We ran HSE06 on the (100) surface of Sr2PbGe2 (Cmmm) (4.0 Å film) and found that its vacuum work function is 3.52 eV. We ran r2SCAN on the (0001) surface of RhPt4 (R-3m) (11.2 Å film) and found that its vacuum work function is 5.63 eV.